Cu (111), bare, reaction Hf(NMe2)4 → Hf(NMe2)3* + NMe2* (Hf(NMe2)4 = tetrakis(dimethylamido)hafnium) at a full inhibitor layer of 1-octanethiol (bound by OctSH → C8H17S* + ½ H2; 6.1 per nm²), surface cell area 1.48 nm², p = 10 Pa | transition-state theory on r²SCAN+rVV10 (remark: not checked against measurements; a structure isn't fully relaxed; a surface atom is drawn up, over an unknown barrier; from a constrained structure, not a true saddle; its electronic state is in doubt; with estimated vibrations) | Arrhenius activation energy Ea with the adsorbed state as initial state, T = 250 °C: 4.21 eV | log10 of the pre-exponential factor for the reaction from the adsorbed state in s⁻¹ at 250 °C: 9.9 | log10 of the first-order rate constant for reaction of the adsorbed species, in s⁻¹, at 250 °C: -30.6 | log10 of the reaction probability per surface collision at 250 °C: -46.1
IrAl intermetallic [Pm-3m, #221], isolated [110] wire in vacuum, 0.49 nm in diameter,, wire stoichiometry Al3Ir3, 6 atoms in the 1D unit cell | RPBE on rescaled r²SCAN geometries (remark: not checked against measurements) | E − E_bulk per atom at 0 K: 1.655 eV per atom | effective surface energy γ_eff at 0 K (excess energy per nominal area): 2.37 J m⁻²
non-crystalline Ga-Zn oxide of metal composition Ga:Zn = 1:2, Zn atom (neighbours O at 1.92, 1.94, 2.03 and 2.14 Å; H at 1.83 Å; nearest metal Zn at 2.79 Å; 1.83 Å from the defect) at interstitial H (charge 0; as H on metal; nearest metals Zn at 1.7 Å, Zn at 1.8 Å, Zn at 1.9 Å, Zn at 2.8 Å and Zn at 3.5 Å) | HSE06 on r²SCAN geometries (remark: a learned potential made the glass; the structure isn't a minimum in HSE06; the isotropic part lacks core polarization; this form is never the stable one in HSE06) | isotropic HFCC of ⁶⁷Zn: -14.7 MHz | principal ⁶⁷Zn hyperfine coupling constant of smallest magnitude: -6.2 MHz | ⁶⁷Zn hyperfine tensor eigenvalue of second-largest magnitude: -16.0 MHz | ⁶⁷Zn hyperfine coupling Azz (largest-magnitude principal value): -21.9 MHz
baddeleyite (ZrO2), F-F pair (F_i–F_O), energetically preferred configuration in each charge state | HSE06 hybrid DFT (remark: the supercell may bias an open shell's anisotropy; not checked against measurements) | change in defect formation energy at -1.5% volumetric strain under hydrostatic deformation, charge state -1, Fermi level at the VBM: 49 meV | change in defect formation energy at +1.5% volumetric strain under hydrostatic deformation, charge state -1, Fermi level at the VBM: -29 meV | change in defect formation energy at -2% biaxial strain in the (001) plane for charge state -1, with the Fermi level at the VBM: 148 meV | change in defect formation energy at +2% biaxial strain in the (001) plane for charge state -1, with the Fermi level at the VBM: -74 meV | strain-induced shift in formation energy for charge state q = -1 with EF at the valence band maximum, uniaxial stress along [100], ε = -1%: -6 meV | strain-induced shift in formation energy for charge state q = -1 with EF at the valence band maximum, uniaxial stress along [100], ε = +1%: 0 meV
diamond cubic Si [Fd-3m], Ir on Si's site, charge 0, spin 1/2, about C3v symmetry, nucleus: Si with 4 Si at 2.36 Å, 7.79 Å from the atom with the most spin, mean of 3 alike | DD-PBE0 on HSE06 geometries | Voronoi atomic spin population ρ: 0.008 electrons
gas-phase dissociative electron attachment e⁻ + TaCl(OEt) → TaCl + OEt⁻ | CCSD(T)//ωB97X-D3(BJ) (remark: not checked against measurements; a ground state's spin is unsure) | 0 K thermochemical threshold energy: 3.82 eV
fluorinated SiO2 Si-F scission by H2O with HF as the assisting species (Si(OSiH3)(OH)2-F cluster, aq.), 1 M etchant, 3 more waters treated explicitly, associative channel | ωB97M-V/SMD//B3LYP-D4 (remark: this method missed its lab check) | gas-phase electronic contribution to the activation free energy at 25 °C: 4.0 kJ/mol | continuum solvation contribution to the Gibbs energy of activation at 25 °C: -1.9 kJ/mol | zero-point component ΔE_ZPE of the Gibbs activation energy at 25 °C: 13.0 kJ/mol | thermal enthalpy term in the activation free energy at 25 °C: -5.3 kJ/mol | −TΔ‡S (25 °C): 65.4 kJ/mol
4H-SiC [P63mc], N on C's site next to a vacancy of Si, 4H polytype, charge -3, on the Si site with 4 C at 1.88 to 1.89 Å and the C site with 4 Si at 1.88 to 1.90 Å, atom: C with 3 Si at 1.77 to 1.78 Å, 2.1 Å from the defect | r²SCAN ΔSCF (remark: such values missed their lab check) | ΔEB(C 1s) relative to the same site in the perfect lattice: -3.02 eV | C 1s core-level binding energy shift relative to the average over C sites in the perfect crystal: -3.04 eV | initial-state term of ΔEB(C 1s) (defective minus perfect crystal, same site): -2.87 eV | final-state contribution to the C 1s core-level shift relative to the same site in the perfect crystal: -0.15 eV
bare RuAl(110) surface, C atom (bonded to 3 H and C; one of 2 alike) of intact adsorbed ZnEt2, adsorbed at a surface density of 1.00 × 10¹⁴ per cm² | RPBE ΔSCF on r²SCAN+rVV10 geometries (remark: not checked against measurements; at best metastable, as a reacted form is lower) | C 1s binding energy shift relative to C bonded to 3 H and C in gas-phase diethylzinc, after adding the work function of the adsorbate-free surface: -1.33 eV
rhodium silicide RhSi [P213, #198], Si self-interstitial | r2SCAN meta-GGA (remark: not checked against measurements; its lowest form is Si on Rh's site plus Rh interstitial) | E_f,eff (300 °C, stoichiometric composition): 4.91 eV | Eb for Si on Rh's site and Rh interstitial (isolated defects minus complex): 2.99 eV
isolated Pt atom on a suspended pristine 1T-PtSe2 monolayer | rev-vdW-DF2 on r²SCAN+rVV10 geometries (remark: not checked against measurements) | trans-sheet penetration energy barrier measured from the as-landed position: 1.46 eV
free-standing 1T-PtSe2 monolayer with Pt at the Se site | rev-vdW-DF2 (remark: depends on the cell's size; not checked against measurements) | formation energy when neutral (from fcc Pt and solid Se): 1.82 eV | energy of formation when neutral, platinum-rich environment: 1.38 eV | energy of formation when neutral, selenium-rich environment: 2.70 eV
OH-terminated α-cristobalite SiO2(101) bearing 4.9 single Si–OH groups per square nanometer, N atom (in C4H12NOSi; bonded to 2 C and Si; accepting an H bond from O) of the adsorbed product of the step O-SiMe2(NMe2)* + N2O → O-SiMe(NMe2)(OMe)* + N2 (earlier: SiMe2(NMe2)2 binds at O-H and loses NMe2 as HNMe2), adsorbed at a surface density of 0.61 × 10¹⁴ per cm² | r²SCAN ΔSCF on r²SCAN+rVV10 geometries (remark: not checked against measurements; the product may have lower forms) | N 1s photoemission peak shift on the binding-energy scale, taking N coordinated to 2 C and one Si in vapor-phase SiMe2(NMe2)2 as zero: 1.01 eV | initial-state contribution to the N 1s core-level shift relative to N bonded to 2 C and Si in gas-phase SiMe2(NMe2)2: 1.59 eV | ΔE_final(N 1s) (screening part of the BE shift, vs N bonded to 2 C and Si in gas-phase SiMe2(NMe2)2): -0.58 eV
CCHCHCHC adsorbed on the Al/Co-terminated CoAl(110) surface | optB88-vdW//rev-vdW-DF2 (remark: the same calculation in rev-vdW-DF2 missed its lab check) | energy of formation from CH4(g) and H2(g): 4.74 eV
one Zn atom on unsupported monolayer h-BN with a four-atom pore (one N and its three neighbours missing) | rev-vdW-DF2 on r²SCAN+rVV10 geometries (remark: the same calculation in r2SCAN+rVV10 missed its lab check) | binding energy at the most stable site, relative to the free atom (positive = bound): 2.63 eV | most favorable site energy, adatom on the perfect sheet as reference: -2.51 eV
SiOCN glass (H atomic fraction 11%, model stoichiometry Si40O40N18C10H14), one CH4 molecule, transition state, bottleneck of one cell, ring atoms: 7 Si, 2 N and 5 O, center to nearest atom of unperturbed glass: 1.83 Å, shortest contact: 1.96 Å for H–O | r²SCAN+rVV10 (remark: the glass is a bond-switching model) | 13th highest guest harmonic frequency in the frozen-host approximation: 340 cm⁻¹ | 14th highest guest harmonic frequency in the frozen-host approximation: 280 cm⁻¹
[Ni(H2O)6]²⁺(aq) + C5H5N(aq) ⇌ [Ni(C5H5N)(H2O)5]²⁺(aq) + H2O, ligand, in any protonation state: pyridine | PBE0-D3(BJ)/SMD//B3LYP-D4 with no outer waters (remark: the same calculation in ωB97M-V/SMD missed its lab check; the method's mean absolute error on like measurements is 8.8 log units) | lg K for complex formation at 25 °C: 3.9
rock salt GaN with Zn on 8.33% of the cation sites and Zr on 8.33% of the cation sites, stress-free, one quasi-random Ga40Zn4Zr4N48 cell | r2SCAN meta-GGA (remark: the same calculation in r2SCAN+rVV10 missed its lab check) | E − Ewz: 745.4 meV per formula unit
Hf0.5Zr0.5O2 in the polar orthorhombic Pca2_1 structure with Ga replacing 6.25% and Sc replacing 6.25% of the cations, charge-balanced by vacancies on 3.12% of the O sites, zero stress, single Hf14Zr14Ga2Sc2O62 SQS, single domain, axis 1 ∥ long axis, axis 3 ∥ P (fluorite reference) | r2SCAN meta-GGA (remark: not checked against measurements; a more distorted form of the stress-free polar phase is lower) | elastic constant C11: 305 GPa | elastic constant C22: 369 GPa | elastic constant C33: 368 GPa | elastic constant C23: 127 GPa | elastic constant C13: 92 GPa | elastic constant C12: 118 GPa
tetragonal P42/nmc phase of Hf0.5Zr0.5O2 with La (3.12% of cation sites) and Al (3.12% of cation sites), charge-balanced by vacancies on 1.56% of the O sublattice, zero stress, one Hf15Zr15LaAlO63 special quasirandom structure (SQS) | HSE06 hybrid DFT (remark: the same calculation in r2SCAN+rVV10 missed its lab check; the tetragonal cell is distorted, and is tetragonal only on average; the cell is held, and may deform if free) | ⟨ε^S⟩, static relative permittivity: 31.6 | lowest eigenvalue of the clamped static dielectric tensor: 25.9 | intermediate principal value of the clamped static dielectric tensor: 28.8 | highest principal component of the static clamped-strain permittivity: 40.0
gaseous ZrI2⁺, cation of: zirconium diiodide | ωB97M-V//ωB97X-D3(BJ) | spin multiplicity of the lowest electronic state: 2
dangling bond of C3≡Si• type near the Al2O3/4H-SiC(0001) interface, 0.9 Å into the 4H-SiC from interface 1, the Si face, (0001), of 4H-SiC against Al2O3, total charge +1, reaction: Si-H + H on an anion → bare Si + H2 | HSE06 hybrid DFT (remark: one path at one site in one model; the end was held apart, and is no minimum; the H2 is bound to the site; this method missed its lab check) | reaction energy, ΔE: 1.27 eV
polar orthorhombic (Pca21) ZrO2 with Ce on 9.38% of the cation sites, zero external stress, single Zr29Ce3O64 SQS cell, concerted ferroelectric switching by O migration across the cation layers via Pbcm | DFT (PBEsol) (remark: not checked against measurements) | polarization switching barrier: 134.3 meV per formula unit | energy of the switched state relative to the initial state, with the dopant sites unchanged: -0.2 meV per formula unit | Ps = ΔP/2 along the c axis: 69.9 μC/cm2
Al(CH3CH(CH2)CH3)(Me-amd) adsorbed on Al/Sc-terminated Al3Sc(111), Me-amd: N,N'-dimethylacetamidinate | RPBE//rev-vdW-DF2 (remark: the same calculation in rev-vdW-DF2 missed its lab check) | formation energy w.r.t. Al(s) + CH4(g) + NH3(g) + H2(g): 7.48 eV
gaseous As(NCO)3, name: tris(isocyanato)arsine | ωB97X-D3(BJ) | ZPE: 1.121 eV
e + BH2I → H + BHI+ + 2e (dissociative ionization, gas phase) | r²SCAN-D4//ωB97X-D3(BJ) (remark: not checked against measurements) | 0 K thermochemical threshold energy: 11.67 eV
tetragonal ZrO2:Ti (P42/nmc, Ti at 37.5% of cations), zero stress, one Zr20Ti12O64 special quasirandom structure (SQS) | DFT (PBEsol) (remark: not checked against measurements; the tetragonal cell is distorted, and is tetragonal only on average) | calculated bandgap (counting any defect levels): 2.93 eV
gaseous InMe2(SiMe3)⁻, doublet, anion of: dimethyl(trimethylsilyl)indium | ωB97X-D3(BJ) | stockholder (Hirshfeld) charge on In: 0.04 e | Hirshfeld charge on each CH3 ligand: -0.35 e | Hirshfeld charge on the trimethylsilyl ligand: -0.34 e | In Hirshfeld spin population: 0.71 | Hirshfeld spin population per CH3 ligand: 0.07 | Hirshfeld spin population on the trimethylsilyl ligand: 0.15
one platinum atom on a free-standing, defect-free graphene sheet | RPBE on r²SCAN+rVV10 geometries (remark: not checked against measurements) | trans-sheet penetration energy barrier measured from the as-landed position: 8.42 eV
wurtzite AlN [P63mc, #186], C replacing N, overall spin moment 1 μB when the defect charge is 0, 0 μB when it is -1 | HISS + one-dimensional multiphonon theory with HSE06 coupling (remark: this level is far from its measurements; from an extrapolated curve; other routes probably dominate; near or past the s-wave limit, so it only shows fast capture; such values missed their lab check badly, and real capture can be far faster) | σp (direct multiphonon, 300 K, q = -1): 5.2e-17 cm²
rutile SnO2, Nb replacing Sn, charge state +1, free-carrier scattering neglected, directionally averaged | HSE06 (partly with r²SCAN force constants) + T-matrix and Boltzmann transport (remark: the same calculation in r2SCAN missed its lab check on dopants that give free carriers; the defect's scattering is probably a little low; the change in the bonds probably reaches beyond the atoms calculated) | lattice contribution to the thermal conductivity at 300 K with 1 × 10¹⁷ defects per cm³: 47.7 W/(m·K) | phononic thermal conductivity at 300 K with 1 × 10¹⁸ defects per cubic centimeter: 47.6 W/(m·K) | κL at 300 K with 1 × 10¹⁹ defects/cm³: 46.8 W/(m·K) | lattice thermal conductivity at 300 K for a defect concentration of 1 × 10²⁰ cm⁻³: 41.4 W/(m·K) | κph (T = 300 K, n_def = 1 × 10²¹ cm⁻³): 25.6 W/(m·K)
a free-standing (001) film of 6 cation layers cut from brookite (Pbca) TiO2, indexed on a 9.2 × 5.4 × 5.1 Å cell, with 2 HCl taken up on each face per 50 Å² cell | one-shot HSE06 on r²SCAN+rVV10 orbitals and geometries (remark: not checked against measurements; sensitive to the arrangement of H; the k-mesh can miss a band edge) | IP (average of both sides): 8.83 eV